Calculated properties

Calculations on Sr₂AuO₂Br in R3̄m with r2SCAN+rVV10 yield a total magnetic moment per atom of 0.00 μB/atom.
With r²SCAN, we obtain for intermetallic Y₂Ir₂Ga in Immm a total magnetic moment per atom of 0.00 μB/atom.